DFT results

At the DFT (r2SCAN) level, orthorhombic Ag2Co2La5 (Cmce, #64) shows a magnetic moment of 0.00 Bohr magnetons per atom. According to DFT (r2SCAN), Ni2RhCuN (P4/mmm) has a magnetic moment of 0.07 Bohr magnetons per atom.